Langmuir–Hinshelwood step MoO2Br2* + SiH3* → MoO2Br* + SiH3Br* on Mo(110); RPBE//rev-vdW-DF2 (remark: this method puts whole depositions too far uphill); ΔE_rxn (species adsorbed separately) 0.64 eV